First-principles data

Cu2O(100) with 5.6 bridging OH per nm² (a model of copper's native oxide), reaction C2H3O2* + H2O → AcOH + OH* at a full inhibitor layer of acetic acid (bound by AcOH + OH* → C2H3O2* + H2O; 5.6 per nm²), 1.43 nm² cell by optB88-vdW//r2SCAN+rVV10 (remark: r2SCAN+rVV10 missed its lab check on layers' densities and losses; the reference surface relaxed to a lower form; the top comes before the co-reactant splits) -> ETS − EIS, with the adsorbed state as initial state (IS) 0.85 eV, ΔE‡ relative to the separated reactants 0.47 eV
amorphous In-Ga-Zn-O (In:Ga:Zn = 1:1:2), Zn atom (bonded to 4 O; 3.22 Å from the defect) at an O vacancy holding two H (charge +2; as one H on metal and a hydroxyl; the missing O was bonded to 1 In and 3 Zn; nearest metals Zn at 2.0 Å, Zn at 2.0 Å, In at 2.1 Å, Zn at 2.4 Å and Zn at 3.6 Å) by DFT (r2SCAN) (remark: such values missed their lab check; a learned potential made the glass) -> ⁶⁷Zn quadrupole coupling constant (C_Q) -18.5 MHz, quadrupolar asymmetry 0.49
aqueous equilibrium [YF4(H2O)3]⁻ + F⁻ ⇌ [YF5(H2O)]²⁻ + 2 H2O by ωB97M-V/SMD//B3LYP-D4 with 12 explicit outer waters (remark: this method missed its lab check; the method's mean absolute error on like measurements is 1.8 log units) -> log K for binding at 25 °C -2.4, standard Gibbs free energy change for the reaction at 25 °C 13.6 kJ mol⁻¹
gas-phase reaction Zr(NMe2)3(NEt2) → Zr(NMe2)3 + NEt2 by PBE0-D3(BJ) -> initial-state Zr-N bond length for the ligand that is lost 2.051 Å, total Wiberg-Mayer bond order to the dissociating ligand 0.94, relaxed force constant of the bond that breaks 272 N/m, Bader fragment charge of the leaving ligand before dissociation -0.59 e, unrelaxed electronic dissociation energy 399 kJ mol⁻¹
beta-Si3N4, magnesium-vacancy pair (Mg_Si–V_N), charge -2, spin 1/2, on the N site with 3 Si at a mean 1.73 Å, about Cs symmetry, nucleus: Si with 3 N at 1.77 to 1.78 Å, 2.95 Å from the atom with the most spin by DD-PBE0 on HSE06 geometries (remark: the isotropic part lacks core polarization) -> A_iso(²⁹Si) -714 MHz, silicon-29 dipolar hyperfine coupling constant (A∥ − A_iso)/2 -33.7 MHz
fluorinated (-111) surface of monoclinic HfO2 with 18.3 fluorine atoms per square nanometer, one impact of a neutral 15 eV Ar atom, incident along the normal, on a line that passes 1.14 Å from F 1.0 Å above the top and 1.30 Å from Hf 0.5 Å below the top, slab at 0 K by r2SCAN molecular dynamics (remark: not checked against measurements; the total energy wasn't well conserved; one trajectory, not a mean) -> reflected Ar kinetic energy 2.49 eV, Ar energy retention on reflection 16.6 %
bond-breaking step SiH4* → SiH3* + H* on bromine-precovered molybdenum (110), 3.6 Br nm⁻², surface cell area 1.12 nm² by harmonic transition-state theory on rev-vdW-DF2 (remark: this method missed its lab check on clean surfaces' barriers) -> log₁₀ of the reaction probability per gas-surface collision at 300 °C, without blocking by the layer 0.0
LiPtGa2 (space group Fm-3m) by DFT (r2SCAN) (remark: not checked against measurements) -> area fraction of open FS sheets 98 %, contribution of closed hole sheets to the total Fermi surface area 2 %
amorphous InGaZnO4 of low density (5.24 g/cm³), O atom (bonded to 1 In, 1 Ga and 1 Zn; 2.88 Å from the defect) at an O vacancy (charge 0; the missing O was bonded to 2 Ga and 1 Zn; nearest metals Zn at 1.5 Å, Ga at 1.5 Å, Ga at 2.6 Å, In at 3.3 Å and In at 3.8 Å) by HSE06 on r2SCAN geometries (remark: such values missed their lab check; a learned potential made the glass; includes a lasting rearrangement of the glass) -> C_Q (e²qQ/h) of ¹⁷O 5.81 MHz
gaseous Re(O)H, name: hydridooxorhenium by binary-encounter-Bethe (BEB) theory on Hartree-Fock orbitals with an ωB97M-V threshold (remark: not checked against measurements; Hartree-Fock's electronic state may differ from DFT's; a ground state's spin is unsure) -> maximum total electron ionization cross section σ_max 6.85 Å², electron kinetic energy at the ionisation cross-section peak (E_peak) 76 eV
SiI3OC(CH3)(CHC(CH3)(O))(a) → SiI2OC(CH3)(CHC(CH3)(O))(a) + I(a) on CoSi (100) with Co/Si termination by RPBE//rev-vdW-DF2 (remark: not checked against measurements; a lower, chelated state may have been missed; an adsorbate has partly split) -> ΔE_rxn (species adsorbed separately) -1.59 eV
(101) surface of α-cristobalite SiO2 with 4.9 Q³ silanols/nm², band of the symmetric C-H stretch of CH3 bonded to N (4 modes per cell) at the reacting site before the step O-Hf(C5H5)(NMe2)2* → O-HfH(C5H5)(NMe2)* + MeN=CH2 (earlier: HfCp(NMe2)3 binds at O-H and loses NMe2 as HNMe2), cell area 1.6 nm² by DFT (PBEsol) (remark: such values missed their lab check in r2SCAN+rVV10) -> ω_harm (intensity-weighted mean) 2887 cm-1
an isolated pair of neutral Zn and Lu atoms, lowest electronic state found, classical scattering by the repulsive part of the potential, by centre-of-mass energy by scalar-relativistic LDA (remark: not checked against measurements) -> transport cross section at 100 eV 4.28 Å², transport cross section at 300 eV 2.73 Å², transport cross section at 1000 eV 1.58 Å², transport cross section at 3000 eV 0.889 Å²
Mg solute at the Σ5(210)[001] STGB in fcc Cu, 0.86 nm² per solute atom by DFT (PBEsol) (remark: the same calculation in r2SCAN missed its lab check) -> minimum segregation energy over all sites, relative to a substitutional site in bulk Cu (negative if bound) -0.60 eV
clean W(110), reaction [C2H6N]* + AlMe2(OiPr) → Me* + [C2H6N]AlMe(OiPr) (AlMe2(OiPr) = isopropoxodimethylaluminium) at a full inhibitor layer of bis(dimethylamino)dimethylsilane (bound by SiMe2(NMe2)2 → SiC4H12N* + C2H6N*; 1.3 per nm²), A = 1.48 nm², P = 10 Pa by transition-state theory on optB88-vdW//r2SCAN+rVV10 (remark: not checked against measurements; from a constrained structure, not a true saddle; the separated products may be too high; the top may be a constrained point on the way into the layer; with estimated vibrations) -> log10 of the net rate per site in s⁻¹ at 150 °C, ignoring competing reactions -10.1, log10 of the net rate per site in s⁻¹ at 250 °C, ignoring competing reactions -8.5, log10 of the net rate per site in s⁻¹ at 350 °C, ignoring competing reactions -7.3
reaction Mo((CH3)3CNH)((CH3)3CN)(NH2)* → Mo((CH3)3CNH)((CH3)3CN)(NH)* + H* on Mo/N-terminated β-Mo2N(001) by harmonic transition-state theory on RPBE//rev-vdW-DF2 -> 300 °C reverse rate constant per site at unit coverages, log10(k/s⁻¹) 2.0
first transition state in the aqueous cleavage of the Si-Cl bond of Si(SiH3)3-Cl (a cluster model of silicon after a halogen's etch) by HF, 3 further explicit waters, etchant at 1 mol/L, associative path; at this point: Si-F forms by B3LYP-D4/C-PCM -> Si–Cl distance to the leaving group 2.202 Å, magnitude of the imaginary wavenumber 108 cm-1, interatomic distance r(Si-F) for the developing bond 2.418 Å, angle between the incoming and leaving groups at the reaction center 175 deg
antipolar orthorhombic (Pbca) Hf0.5Zr0.5O2 with Gd on 3.12% of the cation sites, Sc on 3.12% of the cation sites and compensating vacancies on 1.56% of the O sites, stress-free, one quasi-random Hf15Zr15GdScO63 cell by DFT (r2SCAN) (remark: not checked against measurements) -> shortest lattice parameter of the pseudocubic cell 5.033 Å, intermediate pseudo-cubic cell parameter 5.101 Å, longest pseudocubic axis 5.255 Å
Li2BaMg2Si2 (space group R-3m), r2SCAN structure by DFT (r2SCAN) (remark: its Fermi surface is small, so slight doping could change this greatly; it has a gap, or nearly one, in some functional, so may be no metal) -> ρ₀λ product along a (constant mean free path approximation) 275 ×10⁻¹⁶ Ω m², product of bulk resistivity and electron mean free path for current along c, with constant mean free path 307 ×10⁻¹⁶ Ω m², constant-mean-free-path ρλ (harmonic mean over the three principal axes) 285 ×10⁻¹⁶ Ω m²
gaseous VMe2⁻, quintet, anion of: dimethylvanadium by ωB97X-D3(BJ) -> vibrational zero-point energy 1.794 eV
Ge-doped t-ZrO2 (P42/nmc) at 12.5% of cation sites, with dopants filling successive neighbouring cation planes perpendicular to the polar-phase b axis, fully relaxed Zr28Ge4O64 supercell by r2SCAN+rVV10 (remark: not checked against measurements) -> BH 204 GPa, Hill average of the shear modulus, μH 76 GPa
O vacancy with added F near the amorphous Al2O3/amorphous InGaZn4O7 interface, distance from interface 1 into the amorphous Al2O3: 0.2 Å by DFT (r2SCAN) (remark: one site in one model; a nearby site is lower; a lower state of another sort isn't counted; a lower structure may be missing; not checked against measurements) -> Eb(F) at EF = EV of a-InGaZn4O7 (vs. free F atom, Eb > 0 means bound) 4.29 eV, fluorine binding energy (positive when bound, relative to the free atom) for a midgap Fermi level in amorphous InGaZn4O7 4.95 eV, energy released on binding a free F atom, with the Fermi level at the conduction-band minimum of amorphous InGaZn4O7 5.61 eV
glassy In2O3, O atom (bonded to 4 In; 2.63 Å from the defect) at an O vacancy (charge +2; the missing O was bonded to 4 In; nearest metals In at 1.9 Å, In at 2.3 Å, In at 2.6 Å, In at 2.8 Å and In at 3.0 Å) by DFT (r2SCAN) (remark: not checked against measurements; a learned potential made the glass; without the cell's charged background, about 0.2 eV higher per unit of positive charge; with the core hole its sign may differ) -> initial-state O 1s core-level binding energy shift relative to the O average in the defect-free film 0.27 eV, initial-state ΔBE(O 1s) vs. the same atom without the defect 0.14 eV
(001) facet of SnF4, reaction Sn(NH3)* + 4 F* → Sn vacancy + SnF4(NH3)(g) at a top Sn atom (originally bonded to 6 F), 1.65 nm² surface cell by HSE06-D3(BJ)//r2SCAN+rVV10 (remark: not checked against measurements) -> energy change on desorption of the etch product 4.05 eV
CH3C(O)2CHC(CH2)O* → CH3C(O)2CC(CH2)O* + H* on Rh(211) by rev-vdW-DF2 (remark: this method missed its lab check) -> energy barrier for the surface reaction from the adsorbed initial state 0.77 eV
AlH(CH3)2* on Al-terminated RuAl(100) by detailed balance with unit sticking on rev-vdW-DF2 (remark: this method missed its lab check on binding energies) -> log10 k_des (s⁻¹) at 200 °C -1.8, log10 k_des (s⁻¹) at 300 °C 1.7, log10 k_des (s⁻¹) at 400 °C 4.2
single N-for-O substitution in an amorphous oxide with cation composition In:Ga:Zn = 3:1:2, replacing O that was bonded to In at 2.10, 2.18, 2.21 and 2.27 Å, Fermi energy at the conduction band edge, with respect to ½N2 and ½O2 by HISS (remark: a learned potential made the glass; not checked against measurements, and a related check on crystals missed; one site in one model; includes a lasting rearrangement of the glass) -> defect formation energy, q = +1 6.07 eV
polar orthorhombic (Pca2_1) ZrO2, Ge on 6.25% of cation sites, dopants filling adjacent cation planes in turn, planes normal to the polar phase's c axis, zero stress, Zr30Ge2O64 supercell, homogeneous switching via Pbcm with O atoms crossing the cation planes by r2SCAN+rVV10 -> average displacement of the anions with respect to the cations 0.813 Å, mean effective charge of an anion over its switching displacement -2.03 e
gaseous Cr(PF3), name: (trifluorophosphine)chromium by binary-encounter-Bethe (BEB) theory on Hartree-Fock orbitals with an ωB97M-V threshold (remark: not checked against measurements; Hartree-Fock's electronic state may differ from DFT's) -> total electron-impact ionization cross section at 8 eV 0.766 Å², total electron-impact ionization cross section at 10 eV 1.42 Å², total electron-impact ionization cross section at 12 eV 2.11 Å², total electron-impact ionization cross section at 15 eV 2.97 Å², total electron-impact ionization cross section at 20 eV 4.12 Å², total electron-impact ionization cross section at 30 eV 6.25 Å²
4H-SiC slab with SiO2-covered polar surfaces, Si atom (bonded to 4 O at 1.56 to 1.76 Å; 0.0 Å from the defect's centre; 4.3 Å into the amorphous SiO2 from the interface at the Si face (0001) of 4H-SiC) at a Si dangling bond (backed by three O) (charge +1; 4.3 Å into the amorphous SiO2 from the interface at the Si face (0001) of 4H-SiC) in a stack by HSE06 ΔSCF (remark: atoms' shifts narrowly missed their lab check; one small model of the interface; the frozen core made Si's shifts 12% too large in test molecules; includes this model's interface dipole) -> Si 2p core-level shift relative to the mean binding energy inside defect-free 4H-SiC 4.19 eV
beta-Ga2O3, phosphorus at the oxygen position (P_O), charge +2, spin 1/2, on the O site with 3 Ga at a mean 1.91 Å, about C1 symmetry, nucleus: O with 4 Ga at 1.89 to 2.14 Å, 3.03 Å from the atom with the most spin by hybrid DFT (HSE06) (remark: this charge is never the stable one) -> ¹⁷O isotropic hyperfine coupling constant -19.1 MHz, oxygen-17 anisotropic hyperfine constant b, defined by A∥ = a + 2b -6.77 MHz, ¹⁷O NQCC -2.60 MHz, η_EFG 0.37, integrated spin magnetization in the atom's Voronoi volume 0.044 electrons, net s-electron spin within the atom's projector augmented-wave sphere 0.002 electrons
3R-MoS2 (space group R3m), Hf on Mo's site by G₀W₀@r2SCAN + r2SCAN+rVV10 relaxation energies (remark: spin-orbit coupling matters here, and is left out; less sure for a partly filled d or f shell; not converged with the cell's size; not checked against measurements) -> (1-/2-) CTL above the VBM 0.69 eV